Compound & Case & Theory & Remark & Result \\
\hline
bare (101) surface of anatase TiO$_2$ & etch step *Ti + *OH + HBr(g) → *Ti-Br + H2O(g) (HBr turning OH into H2O; once the site has reacted with 1 HBr), 1.16 nm² supercell & r2SCAN+rVV10 & - & newly formed Ti–Br bond distance in the product state 2.46 Å \\
amorphous GaZnO_x (Ga/Zn = 5/1) & Ga atom (neighbours O at 1.82, 1.82 and 1.90 Å; H at 1.98 Å; nearest metal Ga at 2.73 Å; 1.61 Å from the defect) at an O vacancy holding one H (charge 0; as H on metal; the missing O was bonded to 3 Ga and 1 Zn; nearest metals Ga at 1.6 Å, Ga at 1.9 Å, Ga at 2.3 Å, Zn at 2.7 Å and Ga at 3.4 Å) & r2SCAN meta-GGA & not checked against measurements; a learned potential made the glass; this method's Ga and In couplings were 30 to 70% too small in two measured radicals; the isotropic part lacks core polarization; this form is never the stable one in HSE06 & ⁶⁹Ga Fermi-contact hyperfine constant 504 MHz; principal value of A(⁶⁹Ga) with the smallest magnitude 466 MHz; intermediate-magnitude ⁶⁹Ga A-tensor principal component 474 MHz; largest-magnitude ⁶⁹Ga A-tensor principal component 574 MHz \\
amorphous HfO2 with 6.7 OH per nm² & reaction MoCl5 → MoCl4* + Cl* at a full inhibitor layer of (dimethylamino)trimethylsilane (bound by SiMe3(NMe2) + H* → SiC3H9* + C2H7N; 2.5 per nm²), less one molecule per cell,, 1.19 nm² cell, gas at 10 Pa & transition-state theory on r2SCAN+rVV10 & not checked against measurements; one patch of a glass that a learned potential made; with estimated vibrations & log10 A (s⁻¹), reaction from the adsorbed state, 400 °C 13.2; log10 of the surface reaction rate constant relative to the adsorbed state, k in s⁻¹, T = 400 °C -0.4 \\
gas-phase dissociative ionization e⁻ + BH2Et → BH2 + C2H5⁺ + 2 e⁻ & - & ωB97M-V//ωB97X-D3(BJ) & not checked against measurements & thermochemical reaction threshold ΔE(0 K) 12.40 eV \\